{"formula": "tetragonal ordered Cs₁.₅K₀.₅Te", "sg": "P-4m2", "xc": "GGA-PBEsol", "V/N [Å3/atom]": 54.0}
{"formula": "tetragonal SnPb₅C₂", "sg": "I-4", "xc": "GGA-PBEsol", "formation energy [eV atom⁻¹]": 0.97}
{"formula": "monoclinic InGa₂BAs₄", "sg": "Pm", "xc": "GGA-PBEsol", "B_0 [GPa]": 73}
{"formula": "orthorhombic Mg₃SSeTe", "sg": "Imm2", "xc": "MVS", "average electron effective mass [m0]": 0.32}
{"formula": "tetragonal Y₄Ti₄Ga₃Ge", "sg": "I4mm", "xc": "HSE03", "remark": "doubtful", "magnetic moment per atom [μ_B/atom]": 0.32}
{"formula": "SnGe3Si2N8", "sg": "R-3m", "xc": "GGA-PBEsol", "calculated band gap [eV]": 1.24}
{"formula": "hexagonal Pd₂CdZn₆", "sg": "P-62m", "xc": "r2SCAN+SOC", "D(E) averaged from about 0.2 eV below to about 0.2 eV above E_F [states/eV per atom]": 0.280}
{"formula": "triclinic TiTeSe₂S₂", "sg": "P-1", "case": "biaxially strained by +2.4% in the (100) plane", "xc": "rVV10", "E_strain [meV atom⁻¹]": 6.474, "mean in-plane stress σ_∥ (positive = tensile) [GPa]": 1.681}
{"formula": "orthorhombic Zr₂NbTaN₄", "sg": "Pmm2", "xc": "r²SCAN", "electron-phonon coupling strength λ": 0.621, "mean free path of electrons at 300 K [nm]": 3.875}
{"formula": "orthorhombic PtPd₃", "sg": "Cmmm", "xc": "MS0", "D(E) averaged from about 0.2 eV below to about 0.2 eV above E_F [states/eV per atom]": 1.723, "average electron speed at the Fermi level [10⁵ m/s]": 2.992, "energy relative to the Pm-3m phase [meV atom⁻¹]": -1.42}
{"formula": "Ga3GeCN3", "sg": "Pm", "case": "at 3 GPa", "xc": "r²SCAN", "remark": "without LO-TO splitting", "highest phonon wavenumber at q = 0 (without LO–TO splitting) [cm^-1]": 767}
{"formula": "MgBe4S2Se3", "sg": "R3m", "xc": "r²SCAN", "remark": "without LO-TO splitting", "highest phonon wavenumber at q = 0 (without LO–TO splitting) [cm^-1]": 614}
{"formula": "GaAl2PAs2", "sg": "P3m1", "case": "at 2 GPa", "xc": "r²SCAN", "V/N [Å3/atom]": 21.5}
{"formula": "Rh2Sb", "sg": "Fm-3m", "xc": "r²SCAN", "cell parameter a [Å]": 5.996, "mass per unit volume [g/cm^3]": 10.09, "average nearest-neighbor distance ⟨d_NN⟩ [Å]": 2.596}
{"formula": "BaPbS2", "sg": "Pm", "xc": "GGA-PBEsol", "formation energy [eV atom⁻¹]": -1.36}
{"formula": "cubic FeNi₃S₄", "sg": "P-43m", "xc": "GGA-PBEsol", "D(E) averaged from about 0.2 eV below to about 0.2 eV above E_F [states/eV per atom]": 0.580, "spin polarization near the Fermi level [%]": 50.28, "Hill shear modulus [GPa]": 28.82, "polycrystalline Young's modulus (Hill) [GPa]": 73.63, "c11 [GPa]": 106.6, "c12 [GPa]": 29.47}
{"formula": "rhombohedral KLiSe₆At₂", "sg": "R3", "xc": "HSE", "calculated band gap [eV]": 1.71}
{"formula": "tetragonal NaCuC₂", "sg": "P4/mmm", "case": "uniaxial strain ∥ [100]: +1%", "xc": "MACE-MPA-0 (machine-learned potential)", "V/N [Å3/atom]": 17.9}
{"formula": "orthorhombic SrCa₂SSe₂", "sg": "Immm", "case": "biaxially strained by -3.6% in the (001) plane", "xc": "GW (G0W0 from r2SCAN)", "calculated smallest direct gap [eV]": 4.052}
{"formula": "monoclinic Fe₂Pt₃Co", "sg": "C2/m", "xc": "rev-vdW-DF2", "remark": "doubtful: it includes the strain energy of another functional's geometry", "formation energy [eV atom⁻¹]": -0.16}
{"formula": "orthorhombic SiC", "sg": "Cmmm", "case": "+4.5% [010]/[100] shear strain", "xc": "r2SCAN+D3(BJ)", "E_strain [meV atom⁻¹]": 1.315, "τ [GPa]": 0.696}
{"formula": "orthorhombic LuScTe₂BrCl", "sg": "Pmm2", "case": "biaxially strained by +1.5% in the (001) plane", "xc": "r2SCAN+D3(BJ)", "V/N [Å3/atom]": 31.8}
{"formula": "L12 Pd3Sn", "sg": "Pm-3m", "case": "+3.6% biaxial strain in the (001) plane, other dimensions held", "xc": "HSE", "calculated band gap [eV]": 0.00}
{"formula": "tetragonal LiScAgAl", "sg": "I-4m2", "xc": "r²SCAN", "V/N [Å3/atom]": 16.8}
{"formula": "hexagonal Ba₂AgCuSb₂", "sg": "P-6m2", "xc": "HSE", "lowest ω_opt(Γ) (< 0 if imaginary) [cm^-1]": 58.37}
{"formula": "trigonal BeCd₃SeTe₃", "sg": "P3m1", "xc": "GGA-PBEsol", "lowest ω_opt(Γ) (< 0 if imaginary) [cm^-1]": 23.51}
{"formula": "cubic Ag₃VTe₄", "sg": "P-43m", "xc": "PET-OMAD-S+D3(BJ) (machine-learned potential)", "Hill shear modulus [GPa]": 10.29, "polycrystalline Young's modulus (Hill) [GPa]": 27.05, "c11 [GPa]": 41.53, "c12 [GPa]": 15.77, "c44 [GPa]": 8.84, "Poisson's ratio (Voigt–Reuss–Hill average)": 0.315}
{"formula": "rhombohedral Ag₆TeO₆", "sg": "R-3", "xc": "r²SCAN", "cell parameter a [Å]": 10.26, "unit-cell edge length c [Å]": 6.114, "mass per unit volume [g/cm^3]": 7.782, "average nearest-neighbor distance ⟨d_NN⟩ [Å]": 2.053}
{"formula": "AuGaSSe", "sg": "R3m", "xc": "optB88-vdW", "D(E) averaged from about 0.2 eV below to about 0.2 eV above E_F [states/eV per atom]": 0.486}
{"formula": "Al3BNP3", "sg": "Cm", "case": "at 2 GPa", "xc": "GGA-PBEsol", "lowest ω_opt(Γ) (< 0 if imaginary) [cm^-1]": 94.88}
{"formula": "monoclinic Cs₂RbKF₄", "sg": "P2/m", "xc": "GGA-PBEsol", "lowest ω_opt(Γ) (< 0 if imaginary) [cm^-1]": 45.66, "average high-frequency dielectric constant": 2.285, "static refractive index n(0) averaged over directions": 1.512}
{"formula": "cubic SrPdTe", "sg": "F-43m", "xc": "MS2", "calculated smallest direct gap [eV]": 0.282}